DFT results

Within r²SCAN on HSE06 geometries, the niobium–barium complex (Nb_Hf–Ba_Hf) in monoclinic HfO₂ (P2₁/c) (charge -2, spin 1/2, about C1 symmetry, nucleus: Nb with 7 O at 1.92 to 2.38 Å, part of the defect and with the most spin) (remark: transition-metal guests' couplings missed their lab check; the orbital term is left out, and may be large; in a test radical the isotropic part was over 25% off the all-electron value) is found to have an anisotropic hyperfine constant b of ⁹³Nb (A∥ = a + 2b) of -89.4 MHz.
The niobium–carbon complex (Nb_Zr–C_O) in monoclinic ZrO₂ (P2₁/c) (charge -2, spin 1/2, on the O site with 4 Zr at a mean 2.21 Å, about C1 symmetry, nucleus: Nb with 1 C at 2.02 Å and 6 O at 2.10 to 2.33 Å, part of the defect and with the most spin) was studied in HSE06 (remark: transition-metal guests' couplings missed their lab check; the orbital term is left out, and may be large), where its anisotropic hyperfine constant b of ⁹³Nb (A∥ = a + 2b) equals -92.0 MHz.